First-principles data

[DD-RSH-CAM] 1T-HfS2 (#164), Na-on-Hf substitution (Na_Hf): distance from the Na atom to its nearest neighbour, S (charge +1) = 2.68 Å, displacement of the Na atom from the lattice site (charge +1) = 2.43 Å, distance from the Na atom to its nearest neighbour, S (charge -3) = 2.70 Å, displacement of the Na atom from the lattice site (charge -3) = 0.00 Å